As2Te3 (space group P21/c) | G0W0 with spin-orbit coupling | theoretical band gap: 1.14 eV; vs lab value: band gap = 1.0 eV
BaCe2O4 (space group Pnma) | HSE06 | theoretical band gap: 1.90 eV
Gd12Al17Si3O45N3 (space group P1) | HSE06 | theoretical band gap: 4.66 eV
Ag2Ni2Mo3O12 (space group P212121) | r²SCAN+U | theoretical band gap: 2.21 eV
BN (boron nitride) (space group P63/mmc) | HSE06 | theoretical band gap: 4.76 eV; vs lab value: band gap = 5.97 eV (h-BN, approximate)
BiCu16Zn7AlSi7Te32 (space group Cm) | HSEsol | theoretical band gap: 0.73 eV
Na5Fe4(AsO4)5(SeO4) (space group I-4c2) | HSE06 | theoretical band gap: 3.75 eV
CsSi (cesium monosilicide) (space group P-43n) | HSE06 | theoretical band gap: 2.20 eV